{"formula": "GaScO3", "sg": "No. 161", "xc": "DFT (r2SCAN)", "lowest optical phonon at the zone centre (negative if imaginary) [cm⁻¹]": 174.7}
{"formula": "rutile-type FeF2", "xc": "DFT-PBE", "density [g/cm³]": 4.168, "mean distance to the nearest neighbour [Å]": 1.997, "lattice constant a [Å]": 4.725, "lattice constant c [Å]": 3.349, "mean distance from the Fe site to its 6 nearest neighbours [Å]": 2.097, "measured": "density 4.28 g/cm³ (rutile), a = 4.679, c = 3.304 Å (rutile)"}